r2SCAN gives B in place of Si at the interface of SiO2 on Si(110), abrupt model (1.59×10¹⁴ per cm²) (remark: a nearly equal site gives another shift; includes band bending; an idealized interface; this method failed its lab check) an upward shift of the SiO2 band edges relative to silicon caused by the dopant of 0.35 eV.